Calculated properties

## monoclinic RuFe$_{5}$ in C2/m, #12
optB86b-vdW results
average DOS within approximately ±0.2 eV of the Fermi level: 0.879 states/eV per atom
spin polarization around the Fermi energy: 22.50 %
largest single-site spin moment (m$_{max}$): 2.472 μ_B

## CaAg4P2 in Cmmm, -1.6% biaxial strain in the (001) plane
DFT (PBEsol) results
average DOS within approximately ±0.2 eV of the Fermi level: 0.237 states/eV per atom
E$_{strained}$ − E$_{unstrained}$: 4.148 meV per atom
avg. in-plane stress (+ = tension): -2.481 GPa

## orthorhombic TiLuGe$_{4}$ in Amm2, #38
r²SCAN+SOC results
average DOS within approximately ±0.2 eV of the Fermi level: 0.324 states/eV per atom

## tetragonal InCuAg in I4mm, #107
WC results
average DOS within approximately ±0.2 eV of the Fermi level: 0.256 states/eV per atom
average Fermi velocity: 11.76 10⁵ m/s

## trigonal AlGa$_{2}$P$_{2}$As in P$\bar{3}$m1, #164
HSE03 results
average DOS within approximately ±0.2 eV of the Fermi level: 0.304 states/eV per atom

## monoclinic Pd$_{5}$Ge in C2/m, #12, on the lattice of Cu5Ge
LDA (VWN) results
average DOS within approximately ±0.2 eV of the Fermi level: 0.665 states/eV per atom

## La2P in Pnnm
DFT (PBEsol) results
average DOS within approximately ±0.2 eV of the Fermi level: 1.172 states/eV per atom
G$_{Hill}$: 14.67 GPa
E$_{Hill}$: 38.73 GPa
ħω_p (directional average): 2.687 eV
ρ$_{0λ}$ averaged over transport directions: 19.27 10⁻¹⁶ Ω m²
isotropic Poisson ratio (VRH): 0.320

## orthorhombic Ti$_{3}$MoN$_{4}$ in Pmmm, #47
r2SCAN meta-GGA results
average DOS within approximately ±0.2 eV of the Fermi level: 0.495 states/eV per atom

## tetragonal HfTi$_{3}$CN$_{3}$ in P4/mmm, #123
r2SCAN meta-GGA results
average DOS within approximately ±0.2 eV of the Fermi level: 0.378 states/eV per atom

## tetragonal RuMo$_{2}$Ti in I4/mmm, #139
GAM results
average DOS within approximately ±0.2 eV of the Fermi level: 0.538 states/eV per atom

## tetragonal Mo$_{2}$Nb in P4/nmm, #129
DFT-LDA results
average DOS within approximately ±0.2 eV of the Fermi level: 0.568 states/eV per atom

## hexagonal AuPtCa$_{2}$P$_{2}$ in P$\bar{6}$m2, #187, +4.5% biaxial strain in the (001) plane
optPBE-vdW results
average DOS within approximately ±0.2 eV of the Fermi level: 0.289 states/eV per atom
E$_{strained}$ − E$_{unstrained}$: 26.76 meV per atom
avg. in-plane stress (+ = tension): 4.604 GPa